crystal  system  functional  remark  absorption energy (S taken from gaseous H2S minus H2, negative if exothermic) [eV]  energy relative to S on the surface [eV]
subsurface interstitial S under the Si-terminated IrSi(011) surface  axes b < a < c, 1.3 S atoms/nm², most stable site up to 2.15 Å deep  BEEF-vdW on rescaled rev-vdW-DF2 geometries  the same calculation in rev-vdW-DF2 missed its lab check on pure metals; metastable, as a structure with a displaced host atom lies over 1 eV lower  2.87  3.93